{"compound": "Li4Br3Cl", "space_group": "Pm-3m", "system": "+2.25% shear strain between [001] and [110]", "method": "r²SCAN", "harmonic average of the effective mass of holes over crystal directions [m_0]": 0.981, "energy relative to the unstrained structure [meV per atom]": 0.721, "σ_shear [GPa]": 0.493}
{"compound": "CdZnS2", "space_group": "P3m1", "system": "+3% biaxial strain in the (0001) plane", "method": "GGA-PBEsol", "harmonic average of the effective mass of holes over crystal directions [m_0]": 0.369, "energy relative to the unstrained structure [meV per atom]": 13.03, "average in-plane stress (tensile positive) [GPa]": 3.228}
{"compound": "orthorhombic H2Hg2O5Si", "space_group": "Imm2", "method": "revTPSS", "remark": "doubtful", "harmonic average of the effective mass of holes over crystal directions [m_0]": 1.884}
{"compound": "MgYGaSnN4", "space_group": "Pm", "method": "GGA-PBE", "harmonic average of the effective mass of holes over crystal directions [m_0]": 2.427}
{"compound": "orthorhombic InN5Sc4", "space_group": "Immm", "system": "uniaxial strain ∥ [001]: +2.4%", "method": "GGA-PBEsol", "harmonic average of the effective mass of holes over crystal directions [m_0]": 0.455, "energy relative to the unstrained structure [meV per atom]": 6.683, "σ_uniaxial (tensile > 0) [GPa]": 7.862}
{"compound": "tetragonal CaLi2O7Ta2", "space_group": "I4/mmm", "method": "GGA-PBEsol", "harmonic average of the effective mass of holes over crystal directions [m_0]": 1.605}
{"compound": "ScAlO3", "space_group": "P4/mbm", "method": "PW91", "harmonic average of the effective mass of holes over crystal directions [m_0]": 0.694, "ΔE relative to R-3c [meV per atom]": 135.9}
{"compound": "trigonal Ga8Se7Te", "space_group": "P3m1", "system": "(0001) plane strained biaxially by -0.8%", "method": "PBE+D3(BJ)", "harmonic average of the effective mass of holes over crystal directions [m_0]": 0.270, "energy relative to the unstrained structure [meV per atom]": 1.214, "average in-plane stress (tensile positive) [GPa]": -0.879}
{"compound": "cubic BaSnO3", "space_group": "Pm-3m", "method": "GGA-PBE", "remark": "doubtful", "harmonic average of the effective mass of holes over crystal directions [m_0]": 1.013}
{"compound": "orthorhombic GeHf3O8", "space_group": "Cmmm", "system": "at a pressure of 9 GPa", "method": "GGA-PBEsol", "remark": "doubtful", "harmonic average of the effective mass of holes over crystal directions [m_0]": 0.827}
{"compound": "monoclinic AlB2GaN4", "space_group": "Cm", "system": "(100) plane strained biaxially by -2%", "method": "r²SCAN", "harmonic average of the effective mass of holes over crystal directions [m_0]": 0.732, "energy relative to the unstrained structure [meV per atom]": 13.53, "average in-plane stress (tensile positive) [GPa]": -13.05}
{"compound": "cubic BaF3Na", "space_group": "Pm-3m", "method": "PBEsol+D3(BJ)", "harmonic average of the effective mass of holes over crystal directions [m_0]": 1.979}